First-principles data

[r2SCAN+rVV10] Te38Si29Se19In14 glass (remark: a learned potential made the glass; this method failed its lab check; its conductivities tend to be low): Allen-Feldman thermal conductivity (100 K) = 0.118 W/(m K), Allen-Feldman thermal conductivity (150 K) = 0.125 W/(m K), Allen-Feldman thermal conductivity (200 K) = 0.128 W/(m K), Allen-Feldman thermal conductivity (250 K) = 0.130 W/(m K), Allen-Feldman thermal conductivity (400 K) = 0.132 W/(m K), Allen-Feldman thermal conductivity (500 K) = 0.133 W/(m K)
[r2SCAN+rVV10] amorphous Ta89Hf11 oxide (remark: a learned potential made the glass; this method failed its lab check; its conductivities tend to be low): Allen-Feldman thermal conductivity (600 K) = 0.770 W/(m K)